Simulation summary

Co3Al2Si (P4/mmm), spins alternating (110) planes / DFT-PBEsol / volume: 11 Å3/atom
trigonal NbSe7TeW3 (No. 156) / HSE06+D3(BJ) / volume: 20 Å3/atom